Calculations on the (11-20) surface of HfTiSbP [P63mc] (9.3 Å film) with DFT (PBE) yield a theoretical band gap of 0.00 eV.
With DFT-LDA, we obtain for TiTaSi2 (100) [Immm] (7.1-Å-thick slab) a theoretical band gap of 0.00 eV.
Calculations on the (11-20) surface of CdSiCS [P3m1] (10.0 Å film) with DFT (PBEsol) yield a theoretical band gap of 0.85 eV.
With DFT (PBE), we obtain for CsCl-type MgAu a theoretical band gap of 0.00 eV.
Calculations on Bi2Sb2Se3Te3 [Cm] with PBEsol+D3 yield a theoretical band gap of 0.20 eV.
Calculations on CoNiCu (100) [I4mm] (4.9-Å-thick slab) with DFT (PBEsol) yield a theoretical band gap of 0.00 eV.
With DFT (PBE), we obtain for the (100) surface of Ni2Cu5 [C2/m] (4.1 Å film) a theoretical band gap of 0.00 eV.
With DFT (PBEsol), we obtain for CdZnSiO4 [I212121] a theoretical band gap of 2.11 eV.
With DFT (PBEsol), we obtain for a (001) film of ScAg2 (about 14 Å thick, with Au for the outermost Ag) a theoretical band gap of 0.00 eV.
With DFT (PBEsol), we obtain for the (111) surface of CdH2 [Fm-3m] (8.8 Å film) a theoretical band gap of 0.00 eV.
With hybrid DFT (HSE06), we obtain for Al4As3P [Pm] a theoretical band gap of 2.03 eV.
With HSE06@PBE, we obtain for perovskite NaSbO3 [Pnma] a theoretical band gap of 2.49 eV. In experiments on NaSbO3 (ilmenite, R-3), the band gap is 3.6 eV.